Compound & Symmetry & Functional & Density [g/cm³] & Energy above competing phases [meV/atom] & Cohesive energy [eV/atom] & States at Fermi level [per eV per atom] \\
\hline
A15 Nb3Ga & Pm-3n & r²SCAN & 8.40 & 45 & 5.77 & 1.55 \\